DFT results

| Crystal | Symmetry | System | Method | Remark | Result |
|---|---|---|---|---|---|
| Sc2PtSn | P21/m | neutral Pt vacancy, 32-atom cell | HSE06 hybrid DFT | - | density of states within about 0.4 eV of the Fermi level 0.316 states/eV per atom |
| Sr-Co-Ga compound SrCoGa5 | P4/mmm | - | DFT-LDA | - | density of states within about 0.4 eV of the Fermi level 0.437 states/eV per atom |
| Pt-Au compound Pt3Au | P4/mmm | substitutional In on the Au site (In_Au), In doping level: 25% | r2SCAN meta-GGA | doubtful | density of states within about 0.4 eV of the Fermi level 1.048 states/eV per atom |
| ScPdCu2Ni2 | Imm2 | - | GGA-PBEsol | - | density of states within about 0.4 eV of the Fermi level 0.800 states/eV per atom; energy of mixing from ScPdNi4 and ScPdCu4 in the F-43m structure -10.66 meV/atom |
| Ba-Zn-Ga compound BaZn2Ga6 | P4/mmm | - | r2SCAN meta-GGA | doubtful | density of states within about 0.4 eV of the Fermi level 0.328 states/eV per atom |
| Ba8CuGa2 | C2/m | - | HSE06 hybrid DFT | - | density of states within about 0.4 eV of the Fermi level 0.808 states/eV per atom |
| Zr-Pd-Au compound Zr2PdAu3 | P4mm | substitutional Cd on the Pd site (Cd_Pd), substituted fraction x = 1/4 | vdW-DF-cx | - | density of states within about 0.4 eV of the Fermi level 0.500 states/eV per atom |
| Mg2Ag2In | P4/mbm | Sn substituting for In, 1 in 6 | GGA-PBEsol | doubtful | density of states within about 0.4 eV of the Fermi level 0.278 states/eV per atom |